| Crystal | Symmetry | System | Method | Remark | Result |
|---|---|---|---|---|---|
| ordered CuIn₀.₅Ga₀.₅S₂ | I4̄, #82 | -0.75% uniaxial strain parallel to [110] | PET-OMAD-S (machine-learned potential) | - | lowest optical phonon at the zone centre (negative if imaginary) 67.41 cm⁻¹ |
| Ni₂MoMgC | P4/mmm, #123 | - | PET-OMat-S (machine-learned potential) | - | bulk modulus 179 GPa |
| Li₃NbO₄ (lithium orthoniobate) | I4/mmm, #139 | -0.75% (110) biaxial strain | PBEsol | without LO-TO splitting | highest zone-center phonon frequency 686 cm⁻¹ |
| WTaGeSi₃ | P4mm, #99 | - | PET-OMAD-S (machine-learned potential) | - | volume 14.3 Å³ per atom |